Crystal  Space group  Theory  Result  expt.
Zr3PbRb2O8  R3m  DFT-r2SCAN  valence-band hole effective mass within the ab plane 6.8 mₑ; hole eff. mass (c direction) 1.6 mₑ  -
CrIn2GeSe6  C2/c  r2SCAN+rVV10  hole eff. mass (16° from c) 1.8 mₑ; hole effective mass at 16 degrees from the direction perpendicular to the bc plane 2.0 mₑ; m_h* (∥ b) 2.8 mₑ  -
CaBa2B6O12  R-3c  DFT-r2SCAN  valence-band hole effective mass within the ab plane 2.1 mₑ  -
ZrCs2Cl8  C2/m  r2SCAN+rVV10  m_h* (∥ b) 1.6 mₑ; hole effective mass at 13 degrees from the direction perpendicular to the bc plane 4.7 mₑ; hole eff. mass (13° from c) 16 mₑ  -
LuTmCs2S4  P-3m1  r2SCAN+rVV10  valence-band hole effective mass within the ab plane 0.71 mₑ; hole eff. mass (c direction) 24 mₑ  -
Re2CdBa4O12  R3m  DFT-r2SCAN  valence-band hole effective mass within the ab plane 6.4 mₑ; hole eff. mass (c direction) 16 mₑ  -
C15H10N2OS  P-1  r2SCAN+rVV10  effective mass of holes in the [1−10] direction 1.4 mₑ  -
C40 CrSi2  P6222  DFT-r2SCAN  valence-band hole effective mass within the ab plane 1.7 mₑ; hole eff. mass (c direction) 0.78 mₑ  hole mass 3 m_e (C40, in the basal plane), hole mass 5 m_e (C40, along c)
SnF2  Cc  r2SCAN+rVV10  hole eff. mass (10° from c) 0.52 mₑ; hole effective mass at 10 degrees from the direction perpendicular to the bc plane 4.2 mₑ; m_h* (∥ b) 5.9 mₑ  -
IrCo2Sr3O9  C2  r2SCAN+U  m_h* (∥ a) 2.5 mₑ; m_h* (∥ b) 6.5 mₑ  -
GeVMoO6  Pc  r2SCAN+U  m_h* (∥ a) 4.1 mₑ; m_h* (∥ b) 4.1 mₑ  -
perovskite NaSbO3  Pnma  DFT-r2SCAN  m_h* (∥ a) 3.0 mₑ; m_h* (∥ b) 4.6 mₑ; hole eff. mass (c direction) 4.9 mₑ  -